The (110) surface of Y2ZrAs3 (space group I4/mmm) (11.2 Å film) was studied in HISS, where its calculated energy gap equals 0.0 eV. BaSr2CaZr2Ti2O12 (space group R3m) was studied in WC (remark: doubtful: it includes the strain energy of another functional's geometry), where its alloy formation enthalpy from the R3m parent compounds BaSr3Zr2Ti2O12 and BaCa3Zr2Ti2O12 equals -0.412 meV atom⁻¹.